DFT results

Crystal & Symmetry & System & observed & Theory & Enthalpy of formation [eV/atom] \\
\hline
SiO2 & P3121 & - & SiO2 (phase not stated): formation enthalpy = -910.9 kJ/mol (298 K) & r2SCAN & -3.01 \\
rhombohedral MnO6Pb2Te & R3, no. 146 & - & - & r²SCAN+U & -1.50 \\
trigonal Ag7Cr2F9 & P-3, no. 147 & - & - & r2SCAN & -1.73 \\
monoclinic Fe2NaO3 & P2, no. 3 & - & - & r²SCAN+U & -1.65 \\
tetragonal F6KNaTi & P4/nmm, no. 129 & - & - & r2SCAN & -3.50 \\
orthorhombic EuLi3MoN4 & I222, no. 23 & - & - & r2SCAN & -0.76 \\
trigonal Ba2CrO6Ru & P-3m1, no. 164 & - & - & r²SCAN+U & -2.40 \\
cubic Ba2O6ScW & Fm-3m, no. 225 & - & - & PBE & -2.88 \\
monoclinic BrCLaN2 & P21/m, no. 11 & - & - & r2SCAN & -1.32 \\
triclinic Cl2GaI5Pt & P-1, no. 2 & - & - & r²SCAN+D4 & -0.54 \\
hexagonal AsBiCs3K3 & P-6m2, no. 187 & - & - & PBE & -0.31 \\
TcMn6Ir6 & Cmcm & - & - & r2SCAN & -0.32 \\
trigonal AsMn2NaSe & P3m1, no. 156 & - & - & r2SCAN & -0.79 \\
cubic Ba2O6SnW & Fm-3m, no. 225 & - & - & r2SCAN & -2.47 \\
tetragonal RbSe2Tl & I4/mcm, no. 140 & - & - & r2SCAN & -0.81 \\
Gd3AuAl5 & P-62m & - & - & r2SCAN & -0.60 \\
LuW5B4 & Pmmn & no spin & - & r2SCAN & -0.39 \\
orthorhombic F8MnTa & Cmmm, no. 65 & - & - & r²SCAN+U+rVV10 & -3.14 \\
monoclinic Cl2CrO2 & P21, no. 4 & - & - & PBE & -1.28 \\
tetragonal F6MgPb2 & I4/mmm, no. 139 & - & - & HSE06 & -2.80 \\
monoclinic MgO6PtSm2 & P21/c, no. 14 & - & - & PBE & -2.46 \\
Ca2CoNiGe4 & Amm2 & - & - & r2SCAN & -0.49 \\
monoclinic Be3Cl5H & Cc, no. 9 & - & - & r²SCAN+rVV10 & -1.37 \\
CdCl2 & R-3m & - & formation enthalpy = -389 kJ/mol, or -1.344 eV/atom (298 K) & HSE06+D3 & -1.30 \\
orthorhombic BNb2SiTa & Cmcm, no. 63 & - & - & PBE & -0.61 \\
monoclinic trifluorosilane (SiHF3) & P21/c, no. 14 & - & - & r²SCAN+D4 & -2.55 \\
rhombohedral O6Sr2TeZn & R-3m, no. 166 & - & - & r2SCAN & -2.17 \\
cubic Sc2Si & Fm-3m, no. 225 & - & - & PBE & -0.51 \\
tetragonal copper magnesium tin selenide (Cu2MgSnSe4) & I-42m, no. 121 & - & - & r2SCAN & -0.62 \\
trigonal Mg13Pb5Tl & P3m1, no. 156 & - & - & PBEsol & -0.06 \\
tetragonal Bi6PrTe & P4/nmm, no. 129 & - & - & r2SCAN & -0.42 \\
WMn3B4 & Cm & - & - & r2SCAN & -0.41 \\